Calculated properties

Stillinger-Weber (force field) gives monoclinic CdHg$_4$Se$_4$Te (space group Cm) a volume per atom of 29.1 Å³ per atom.

DD-PBE0 predicts that cubic BaSrMgMoO$_6$ (space group F-43m) has a computed band-gap energy of 3.96 eV.

PBEsol+SOC gives Cu2NiZrO4 (space group P2/m) a hole effective mass (harmonic mean over directions) of 1.210 m₀, a maximum site-projected spin moment of 1.483 μ_B and a highest atom-resolved orbital moment m$_L$ in absolute value of 0.126 μ_B.

hybrid DFT (HSE06) gives monoclinic Sr$_2$Ca$_2$Pb$_2$P$_2$BiSb (space group Cm) a computed band-gap energy of 0.58 eV.